Formula  Space group  System  Method  Remark  CBM effective mass [m_e]
SbScSe<sub>3</sub>  P2<sub>1</sub>/m, monoclinic  under biaxial strain of -0.8% in the (001) plane  HSE06+D3  -  0.57
Mg<sub>2</sub>O<sub>4</sub>Si  P-3m1, trigonal  under biaxial strain of -1.6% in the (0001) plane  r2SCAN meta-GGA  -  0.42
HfO<sub>8</sub>Ti<sub>3</sub>  C222, orthorhombic  -  r2SCAN meta-GGA  -  0.73
PbNiC2O6  R-3m  -  LAK  doubtful  1.89